Computed values

Task: estimate the PET-OMat-S (machine-learned potential) result for LaPd4Zn (space group Cmmm, orthorhombic) (-4.5% biaxial strain in the (100) plane) (remark: without LO-TO splitting).
Answer: highest optical phonon frequency at Γ 265 cm-1